Computed values

Compound  System  Theory  Remark  Fel − Fel(AbA BcB) at 3×10¹³ electrons per cm² [meV per unit cell]
R-type MoS2 homobilayer midway between the AbA BcB and AbA CaC registries  planes listed from the bottom, A/B/C for anions, doped via symmetric top and back gates, Fermi-Dirac smearing of 300 K, atomic coordinates frozen  rev-vdW-DF2 with spin-orbit coupling  not checked against measurements  16.14
parallel bilayer of MoSe2 on WSe2 midway between AbA BcB and AbA CaC stacking  stacking listed bottom to top, anions in uppercase, strained to a common in-plane lattice constant, symmetric dual-gate doping, electronic temperature 300 K, fixed atomic positions  rev-vdW-DF2 with spin-orbit coupling  not checked against measurements  17.27